First-principles data

At the ωB97M-V//ωB97X-D3(BJ) level, the conversion of gaseous Ta((CH$_{3}$)$_{3}$CN)(N(CH$_{3}$)$_{2}$)3 and H$_{2}$O into gaseous Ta((CH$_{3}$)$_{3}$CNH)(N(CH$_{3}$)$_{2}$)3(OH) via addition shows a κ$_{Eck}$ at 100 °C for the highest-lying TS of 2.9, a κ$_{Eck}$ at 200 °C for the highest-lying TS of 2, a κ$_{Eck}$ at 300 °C for the highest-lying TS of 1.6 and a κ$_{Eck}$ at 400 °C for the highest-lying TS of 1.4.
At the harmonic transition-state theory on r2SCAN+rVV10//rev-vdW-DF2 level, the reaction tmeda* → CH3N(CH3)CH2CHN(CH3)CH3* + H* on Al/Co-terminated CoAl(110) (tmeda: tetramethylethylenediamine) (remark: the same calculation in rev-vdW-DF2 missed its lab check on barriers; the barrier may be too low, as DFT didn't follow the whole path; the slab's lower magnetic state isn't used) shows a base-10 logarithm of the forward reaction rate constant in s⁻¹ at 200 °C of 11.0, a base-10 logarithm of the forward reaction rate constant in s⁻¹ at 300 °C of 11.4, a base-10 logarithm of the forward reaction rate constant in s⁻¹ at 400 °C of 11.7, a log10 k$_{b}$ (s⁻¹ per site, unit coverages) at 300 °C of 3.3 and a log10 of the reaction probability per incident gas molecule at 300 °C of 0.0.
At the r2SCAN+rVV10 level, a slab model of the monoclinic ZrO$_{2}$ (-111) surface (P21/c, free-standing, 3 cation layers) (lateral cell dimensions optimized, as-cut areas used, no adsorbates) (remark: not checked against measurements) shows an effective coordination number (ECN) in cation layer 1 from the surface, top and bottom averaged of 5.9 and an effective coordination number (ECN) in cation layer 2 from the surface, top and bottom averaged of 6.8.
At the LAK on r2SCAN+rVV10 geometries level, N-doped 2H-WSe$_{2}$ (P63/mmc) with 2.08% of Se sites substituted (6.7×10²⁰ cm⁻³) (layered crystal in bulk form, neutral dopant superlattice, r2SCAN+rVV10 cell parameters of the undoped host, SOC excluded) (remark: not checked against measurements; its carriers are neither clearly free nor bound) shows a shift due to doping of the lowest-lying minority-spin state of the split conduction band minimum (CBM) of 0.033 eV, a spectral weight of the lowest component of the split conduction band minimum in the minority-spin channel of 62 %, an energy of the second-lowest minority-spin CBM-derived level relative to the undoped CBM of 0.117 eV, a minority-spin spectral weight of the second-lowest level of the split conduction band edge of 20 %, a shift on doping of the third-lowest level into which the conduction band edge splits (minority spin) of 0.274 eV and a spectral weight of the third-lowest level into which the conduction band edge splits (minority spin) of 11 %.
At the DD-PBE0 level, a water interstitial (H2O or 2 OH) in amorphous In-Ga-Zn oxide of atomic ratio In:Ga:Zn = 3:1:1 (at a site beside a void where it rests at charge 0 as two hydroxyls, with O bonded to In at 2.18 Å, In at 2.25 Å, In at 2.27 Å, and O bonded to In at 2.20 Å, In at 2.21 Å) (remark: a learned potential made the glass; not checked against measurements, and a related check on crystals missed; one site in one model) shows an E(2 OH) − E(intact molecule) of -0.34 eV.
At the GGA-PBEsol level, a 6-atom Ta cluster on graphene (lowest form found, unreacted with the surface) (remark: the same calculation in r2SCAN+rVV10 missed its lab check) shows an average adatom–adatom binding energy per atom of the cluster, isolated-adatom reference (positive = attractive) of 3.84 eV, a ΔE for detaching one adatom to infinite separation on the surface of 4.74 eV, a formation energy per metal atom (reference: bulk metal) of 2.90 eV, a per-atom atomisation energy of the adsorbed cluster into gas-phase atoms, leaving the clean slab of 6.03 eV, a dissociation energy into adsorbed 4-atom and 2-atom clusters of 6.23 eV and a dissociation energy into adsorbed 3-atom and 3-atom clusters of 5.76 eV.
At the one-shot HSE06 on r2SCAN+rVV10 orbitals and geometries level, an isolated slab with 8 metal-atom layers built from bulk ferroelectric Pca21 HfO$_{2}$ in the (011) orientation (in-plane lattice biaxially strained by -1.5%, c is the polar axis, negative face decorated with H⁺ and positive face with OH⁻, each at 1 per 36 Å²) (remark: not checked against measurements; sensitive to the arrangement of H; the k-mesh can miss a band edge) shows an ionisation energy E$_{I}$ on the P+ side of 7.60 eV, an ionization energy (IE) at the face with negative polarization charge of 6.64 eV, an EA (positive polar face) of 2.18 eV, an EA of the negatively polarized surface of 1.22 eV and a theoretical band gap (counting any surface states) of 5.42 eV.
According to r2SCAN+rVV10, H2O adsorbed on a full inhibitor layer of butylphosphonic acid (bound by BuPO3H2 + OH* → PC4H10O3* + H2O; 5.4 per nm²) on amorphous Al2O3 with 7.2 OH per nm² (1.11 nm² cell) (remark: this method missed its lab check on layers' densities and losses; one patch of a glass that a learned potential made; the reference surface relaxed to a lower form; the slab has a lower form) has a molecular adsorption energy, E(surface + molecule) − E(surface) − E(molecule) of -0.51 eV.
According to r2SCAN ΔSCF on r2SCAN+rVV10 geometries, an O atom (in a molecule with no bond to the surface; bonded to C and Si; accepting an H bond from O) of intact adsorbed (3-aminopropyl)triethoxysilane on (101) face of alpha-cristobalite SiO$_{2}$ carrying 4.9 hydroxyls per square nanometre as single silanols (at a coverage of 0.61/nm²) (remark: its lab check passed, but had no case like this) has an O 1s BE (vs. E$_{vac}$ of the adsorbate-free surface, one-point calibration to experiment) of 537.81 eV, an O 1s binding energy shift relative to the substrate peak of -0.16 eV, an initial-state component of the O 1s binding energy shift with respect to the substrate line of 0.01 eV and an O 1s final-state shift vs. the substrate line of -0.17 eV.
According to GGA-PBEsol, Gd:Hf$_{0.5}$Zr$_{0.5}$O$_{2}$ in the antipolar Pbca phase, 6.25 cation% Gd, with compensating V_O on 1.56% of O sites (in-plane lattice fixed to the polar phase's (001) plane at -3% biaxial strain, most stable orientation of this phase, one Hf$_{15}$Zr$_{15}$Gd$_{2}$O$_{63}$ special quasirandom structure) (remark: not checked against measurements) has a min(a$_{pc}$, b$_{pc}$, c$_{pc}$) of 4.901 Å, an intermediate pseudocubic lattice parameter of 5.101 Å and a longest edge of the pseudocubic cell of 5.300 Å.
At the PBEsol + Boltzmann transport with electron-phonon scattering level, rock salt YSb (space group Fm-3m) (remark: the same calculation in r2SCAN missed its lab check on Hall coefficients for a constant mean free path; without dispersion, so weakly bound layers or chains may lie too far apart) shows a 295 K ordinary Hall coeff. (low field, − for electrons, + for holes) of 6.01 ×10⁻¹⁰ m³/C and a 295 K carrier Hall mobility (phonon scattering only) of 33 cm²/Vs.
At the harmonic transition-state theory on rev-vdW-DF2 level, the elementary step CH$_{2}$C(CH)CH$_{2}$* + O* → CH$_{2}$C(C)CH$_{2}$* + OH* on Ru(10-15) (remark: this method missed its lab check on barriers) shows a log10 of the site-normalized forward rate constant in s⁻¹ at unit coverages, 200 °C of -2.8, a log10 of the site-normalized forward rate constant in s⁻¹ at unit coverages, 300 °C of 0.0, a log10 of the site-normalized forward rate constant in s⁻¹ at unit coverages, 400 °C of 2.0 and a log10 k$_{b}$ (s⁻¹ per site, unit coverages) at 300 °C of -3.0.